Computed values

## Nb_Zn-doped MgZnO2 (Pmc21) at 12.5% site fraction, 2.6×10²¹ Nb/cm³, chemically ordered alloy, neutral supercell dopants, host r2SCAN lattice constants, m site symmetry, SOC neglected
HSE06 on r2SCAN geometries results
remark: not checked against measurements; the host is distorted throughout the cell; another form is close in energy, and other methods may prefer it
E − E_VBM of the second-lowest majority-spin Nb d level in the conduction band, band average: 6.51 eV
bottom of the second-lowest majority-spin Nb d level in the conduction band above the valence band edge: 6.34 eV
upper edge of the second-lowest majority-spin Nb d resonance in the conduction band relative to the VBM: 6.79 eV
filling fraction of the second-lowest Nb d level in the conduction band for the majority spin: 0.0 %
Nb-projected weight of the second-lowest majority-spin Nb d level within the conduction band: 63 %